Simulation summary

ωB97M-V//ωB97X-D3(BJ) run on gas-phase dissociative ionization e⁻ + SiHMeCl2 → SiMeCl2⁺ + H + 2 e⁻ (remark: not checked against measurements) finished: thermochemical threshold energy at 0 K = 11.09 eV
PBEsol ΔSCF on r²SCAN+rVV10 geometries run on clean α-Al₂O₃(0001), O atom (bonded to H and C) of intact adsorbed acetic acid, coverage 0.73 per nm² (remark: at best metastable, as a reacted form is lower; less sure, as electrons probably drifted into a level that the hole pulls down) finished: core-level O 1s binding energy (from the vacuum level of the adsorbate-free surface, calibrated to one measured line) = 540.85 eV, core-level O 1s binding-energy shift (relative to the substrate's own line) = 5.39 eV
r²SCAN on r²SCAN+rVV10 geometries run on Si₀.₅Ge₀.₅(100) surface with OH bound to the Si atom and H to the Ge atom of each dimer, on alternating sides of the row, O atom (in Cl2HMoO2; bonded to Mo; accepting an H bond from O) of reacted MoO2Cl2 (split into Cl2MoO (on Ge and H) and O (on Ge and Si)), coverage 0.82 per nm² (remark: one random arrangement of the alloy; other products may be lower) finished: Bader charge of O (ground state) = -0.78 e
scalar-relativistic r²SCAN run on free pair of neutral manganese and rhodium atoms, lowest electronic state found, spin-unrestricted finished: expectation value of S² (0.25 Å apart) = 2.00, expectation value of S² (0.3 Å apart) = 0.00, expectation value of S² (0.35 Å apart) = 0.00, expectation value of S² (0.4 Å apart) = 2.01, expectation value of S² (0.45 Å apart) = 2.01, expectation value of S² (0.5 Å apart) = 2.01
r²SCAN+rVV10 run on unsupported (101) nanosheet comprising 4 cationic layers of t-ZrO₂ (P42/nmc), indexed on a 3.6 × 3.6 × 5.2 Å cell, bare (remark: this method missed its lab check) finished: change from the bulk in the spacing between cation layers 1 and 2 (counted from the surface, mean of both faces) = -1.9 %, change from the bulk in the spacing between cation layers 2 and 3 (counted from the surface, mean of both faces) = -0.4 %
HSE06 ΔSCF on r²SCAN geometries run on rutile SnO2 (space group P42/mnm), vacancy of O, charge 0, atom: Sn with 5 O at 2.07 to 2.08 Å, 2.0 Å from the defect (remark: such values missed their lab check, which had only other elements) finished: core-level Sn 3d binding-energy shift (relative to the perfect crystal) = -0.50 eV
r2SCAN meta-GGA run on polar orthorhombic (Pca21) ZrO₂ with Ce on 18.8% of the cation sites, stress-free, one quasi-random Zr26Ce6O64 cell, single domain, axis 1 the long one and 3 along the polarization as counted from fluorite (remark: not checked against measurements) finished: piezoelectric constant e33 = -1.34 C/m², piezoelectric constant e31 = -1.37 C/m², piezoelectric constant e32 = -1.62 C/m², piezoelectric constant e15 = -0.16 C/m², piezoelectric constant e24 = 0.76 C/m²
ωB97M-V/SMD//B3LYP-D4 with no outer waters run on aqueous conversion of [La(OH)3(H2O)4] (roughly pentagonal bipyramidal, singlet) to [La(OH)3(H2O)2] (trigonal bipyramidal, singlet), balanced by liquid water (remark: not checked against measurements) finished: standard Gibbs energy change at 25 °C = -21.0 kJ/mol
HSE06 ΔSCF on r²SCAN geometries run on amorphous InGaZnO₄ with a low mass density of 4.75 g cm⁻³, O atom (neighbours Zn at 1.87 Å (which has 3 O), Zn at 1.95 Å (4 O), Ga at 2.04 Å (3 O); 2.96 Å from the defect) at an O vacancy (charge 0; the missing O was bonded to 1 In and 2 Ga; nearest metals Ga at 1.5 Å, In at 1.9 Å, Ga at 2.7 Å, Zn at 3.2 Å and Zn at 3.3 Å) (remark: not checked against measurements; a learned potential made the glass) finished: core-level O 1s binding-energy shift (relative to its element's mean in the defect-free film) = -0.09 eV
r²SCAN + a Boltzmann size-effect model run on ZrCo₂Si₂ (space group I4/mmm, #139), (100) top surface, current in that plane and perpendicular to [010], single crystal with fully diffuse surfaces (remark: not checked against measurements; its bulk resistivity comes from a calculation that missed its lab check) finished: thin-film resistivity at 295 K (5 nm thick) = 13.8 μΩ cm, thin-film resistivity at 295 K (10 nm thick) = 10.8 μΩ cm, thin-film resistivity at 295 K (20 nm thick) = 9.14 μΩ cm
r²SCAN+rVV10 run on a-Al₃O₃N, one He atom, at one cell's bottleneck, in a ring of 5 Al, 1 N and 4 O atoms, centred 1.67 Å from the nearest atom of the undisturbed glass, closest contact He to O 1.93 Å, at the transition state (remark: a learned potential made the glass) finished: harmonic wavenumber of the guest with the glass held still (highest mode) = 930 cm-1, harmonic wavenumber of the guest with the glass held still (2nd highest mode) = 530 cm-1
HSE06 hybrid DFT run on O vacancy in the interfacial region of orthorhombic Hf₀.₅Zr₀.₅O₂(100) on amorphous Al₂O₃, 0.0 Å into the amorphous Al2O3 from interface 1, at a site bonded to 2 Al + 1 Hf + 1 Zr (remark: one site in one model) finished: net spin moment (charge state +2) = 0.00 μB, shortest distance across the vacancy, Al-Al (charge state +2) = 3.05 Å
r²SCAN+rVV10 run on one Sb atom on suspended single-layer 1T-ZrS₂ with a closest-spaced pair of V_S, one per face, where it lands (remark: this method missed its lab check) finished: distance from the sheet's mid-plane = 1.92 Å
r²SCAN+rVV10 run on a single Mo adatom on Cu(111) with Ir in a quarter of its top layer (remark: not checked against measurements; a lower route may have been missed; the adatom is metastable, as it's lower once it enters or rearranges the surface; it may sink or react before it hops; the added element's arrangement is assumed) finished: hopping diffusion barrier in the easiest direction = 0.656 eV, barrier for exchange with a surface atom = 1.114 eV
r2SCAN meta-GGA run on a-In–Ga–Zn–O with cation ratio In:Ga:Zn = 2:2:1, O atom (bonded to 3 In and 1 Ga; 2.24 Å from the defect) at interstitial H (charge +1; as a hydroxyl; nearest metals Ga at 2.4 Å, Zn at 2.6 Å, In at 2.7 Å, Ga at 2.8 Å and In at 2.9 Å) (remark: not checked against measurements; a learned potential made the glass; without the cell's charged background, about 0.2 eV higher per unit of positive charge; with the core hole its sign may differ) finished: initial-state O 1s binding-energy shift (relative to its element's mean in the defect-free film) = 0.07 eV, initial-state O 1s binding-energy shift (relative to the same atom without the defect) = 0.00 eV
optB88-vdW//rev-vdW-DF2 run on the reaction NH3* → NH2* + H* on Mo(110) precovered with 1.1 PhEt per nm², 1.75 nm² cell, PhEt: ethylbenzene (remark: the same calculation in rev-vdW-DF2 missed its lab check on clean surfaces' barriers; any barrier to entering the layer is left out) finished: energy of the transition state relative to the gas-phase reactant = -0.21 eV
transition-state theory on rev-vdW-DF2//r²SCAN+rVV10 run on amorphous Si3N4 with 4.3 NH2 and 4.3 NH per nm², reaction N-[C3H7Cl2Si]* + MoCl5 → N-MoCl4* + [C3H7Cl2Si]Cl at a full inhibitor layer of trichloro(propyl)silane (bound by Si(nPr)Cl3 + H* → SiC3H7Cl2* + HCl; 2.6 per nm²), less one molecule per cell,, 1.16 nm² cell, gas at 10 Pa (remark: not checked against measurements; from a constrained structure, not a true saddle; its edge-sharing tetrahedra may be unusually reactive; one patch of a glass that a learned potential made; the separated products may be too high; the slab has a lower form; with estimated vibrations) finished: log10 of the net rate per site in s⁻¹, ignoring competing reactions (250 °C) = -19.3, log10 of the net rate per site in s⁻¹, ignoring competing reactions (400 °C) = -15.5, log10 of the net rate per site in s⁻¹, ignoring competing reactions (550 °C) = -13.0
HSE06 on r²SCAN geometries run on amorphous In-Ga-O with In:Ga = 1:1, O atom (bonded to 1 In and 2 Ga; 2.98 Å from the defect) at an O vacancy (charge 0; the missing O was bonded to 3 In and 1 Ga; nearest metals Ga at 1.8 Å, In at 1.8 Å, In at 2.2 Å, In at 2.5 Å and Ga at 3.3 Å) (remark: such values missed their lab check; a learned potential made the glass) finished: quadrupole coupling C_Q of ¹⁷O = 5.99 MHz
r²SCAN+rVV10 run on wurtzite AlN with Ti on 2.08% of the cation sites and C on 2.08% of the anion sites, stress-free, one quasi-random Al47TiCN47 cell (remark: this method missed its lab check) finished: electromechanical coupling kt² = 6.9 %
r²SCAN+rVV10 run on bare W(110), inhibitor layer of HCOOH (bound by HCOOH → CHO2* + ½ H2), 1.48 nm² cell (remark: this method missed its lab check on layers' densities and losses; the full layer is bonded otherwise than a lone molecule) finished: reaction energy per added molecule (from 6.7 to 7.4 per nm²) = -1.12 eV, reaction energy per added molecule (from 7.4 to 8.1 per nm²) = -0.07 eV
LAK on r²SCAN geometries run on a-In–Ga–Zn–O with cation ratio In:Ga:Zn = 3:1:1, O atom (bonded to 2 In and 1 Ga; to 3 In and 1 Ga without the defect; 2.72 Å from the defect) at interstitial H (charge -1; as H on metal; nearest metals In at 1.7 Å, In at 2.1 Å, In at 3.1 Å, In at 3.5 Å and Ga at 4.0 Å) (remark: such values missed their lab check; a learned potential made the glass; usually not the lowest form at this charge; includes a lasting rearrangement of the glass) finished: quadrupole coupling C_Q of ¹⁷O = 2.99 MHz
RPBE on r²SCAN geometries run on Rh interstitial in a-MoN, relaxed from the largest voids, mean over sites (remark: the same calculation in r2SCAN missed its lab check; a learned potential made the glass; the glass settled further at some sites; some hops end in hardly any well; single hops understate the barrier to diffusion) finished: barrier of the easiest single hop = 1.03 eV, solution energy at the easiest hop's saddle (against bulk Rh) = 1.96 eV
HSE06 hybrid DFT run on silicon-I, gallium-indium pair (Ga_Si–In_Si), charge -1, spin 1/2, about C3v symmetry, nucleus: Si with 4 Si at 2.35 to 2.36 Å, 5.78 Å from the atom with the most spin, mean of 3 alike (remark: the isotropic part lacks core polarization) finished: principal ²⁹Si hyperfine value (smallest in size) = -9.55 MHz, principal ²⁹Si hyperfine value (middle in size) = -9.87 MHz, principal ²⁹Si hyperfine value (largest in size) = -15.3 MHz
LAK on r²SCAN geometries run on a-In–Ga–Zn–O with cation ratio In:Ga:Zn = 5:1:6, Zn atom (bonded to 4 O; 3.05 Å from the defect) at interstitial H (charge -1; as H on metal; nearest metals Zn at 1.7 Å, Zn at 1.8 Å, Zn at 2.7 Å, Zn at 3.1 Å and Zn at 3.2 Å) (remark: such values missed their lab check; a learned potential made the glass; usually not the lowest form at this charge) finished: quadrupole coupling C_Q of ⁶⁷Zn = -21.8 MHz